WC run on Ca3STe2 in I4/mmm (remark: doubtful) finished: conduction-band effective mass = 0.36 m0
GLLB-SC run on Zn2CdHgS4 in P-42m finished: conduction-band effective mass = 0.15 m0
WC run on Mg2PbSiPAs3 in P1 (remark: doubtful) finished: conduction-band effective mass = 0.08 m0
LMBJ run on MgCd3Se3S in R3m finished: conduction-band effective mass = 0.22 m0
r2SCAN+D3(BJ) run on Zr2Ti2PdPt3Si4 in Fmm2 finished: conduction-band effective mass = 0.62 m0
TASK run on lithium hexafluoroarsenate(V) in C2/m finished: conduction-band effective mass = 2.16 m0
DFT (PBEsol) run on magnesium ditantalate in Amm2 (remark: doubtful) finished: conduction-band effective mass = 1.44 m0
HSE06 hybrid DFT run on In2SnO5 in Cmcm finished: conduction-band effective mass = 0.24 m0
DFT (PBEsol) run on AuAlSnS4 in I-4 finished: conduction-band effective mass = 0.19 m0
DFT (PBEsol) run on CdBeZn2S4 in P3m1 finished: conduction-band effective mass = 0.20 m0
DFT (PBEsol) run on SbCrF6 in R-3 finished: conduction-band effective mass = 0.92 m0
DFT-LDA run on ordered AlP0.8As0.2 in Imm2 (remark: doubtful) finished: conduction-band effective mass = 0.31 m0
DFT (PBEsol) run on Zr2Pt2GaSb in I-42d (remark: doubtful) finished: conduction-band effective mass = 0.95 m0
DFT-LDA run on Cs2HfCl2I4 in C2/m (remark: doubtful) finished: conduction-band effective mass = 0.98 m0
rVV10 run on PdGeS4 in C2/m finished: conduction-band effective mass = 0.50 m0
r2SCAN meta-GGA run on RbKAuAs in P2_1/m finished: conduction-band effective mass = 0.34 m0
GAM run on TeAsCl in P6_3mc finished: conduction-band effective mass = 0.22 m0
SCAN+rVV10 run on KH2I in P2_1/m finished: conduction-band effective mass = 0.48 m0
r2SCAN meta-GGA run on B5N2P2As in R3m finished: conduction-band effective mass = 0.44 m0
rVV10 run on TiZrPtSe6 in P312 (remark: doubtful: the gap is so narrow that the bands may be inverted) finished: conduction-band effective mass = 1.13 m0
HISS run on Al6P2AsSb3 in P3m1 finished: conduction-band effective mass = 0.25 m0
DFT-LDA run on Sr2ZnO3 in Immm finished: conduction-band effective mass = 0.59 m0
r2SCAN meta-GGA run on BeZnTe2 in P3m1 finished: conduction-band effective mass = 0.36 m0
DFT (PBEsol) run on Mg5S2Se2Te in R3m finished: conduction-band effective mass = 0.21 m0
SCAN+rVV10 run on Mg2SnGeP4 in I-4 (remark: doubtful) finished: conduction-band effective mass = 0.42 m0
DFT (PBEsol) run on RbCaCO3F in P-6m2 finished: conduction-band effective mass = 0.56 m0
LDA+SOC run on CsRbK2BeAs2 in R3m finished: conduction-band effective mass = 0.25 m0
LAK run on LiCa2NSe in P4/mmm finished: conduction-band effective mass = 0.39 m0
DFT (PBEsol) run on K2NaLiS2 in P-4m2 finished: conduction-band effective mass = 0.31 m0
HSE06 hybrid DFT run on CsNaCdS2 in I-4m2 finished: conduction-band effective mass = 0.27 m0
r2SCAN meta-GGA run on Cd3HgZn2Te6 in Cm finished: conduction-band effective mass = 0.08 m0
WC run on BaAg2Te2 in P-3m1 finished: conduction-band effective mass = 0.10 m0